crystal  space group  system  functional  remark  result
Y$_{3}$BiO$_{6}$  P$\bar{1}$  -  r2SCAN+rVV10  -  formation enthalpy -3.20 eV atom⁻¹
Co$_{3}$AuO$_{6}$  P2/m  -  r2SCAN+U  -  formation enthalpy -0.84 eV atom⁻¹
Ca6Ti5VN12  Pmm2  (010) surface  r²SCAN  -  E$_{surf}$ 1.27 J m-2
AsTeO$_{4}$Br  Pmn2$_{1}$  -  r2SCAN+rVV10  -  formation enthalpy -1.02 eV atom⁻¹
strontium lanthanum gallium sulfide Sr2LaGaS5  Pnma  -  r²SCAN  -  atomic volume 28.1 Å³/atom
Cs$_{9}$Os$_{4}$O$_{21}$  P1  -  r²SCAN  -  formation enthalpy -1.44 eV atom⁻¹
MgCoSb$_{2}$  P3  -  r2SCAN+rVV10  the magnetic order is undecided  magnetic moment 0.23 μB/atom
Tl2PdTe2  Pbam  -  r2SCAN+rVV10  -  atomic volume 29.2 Å³/atom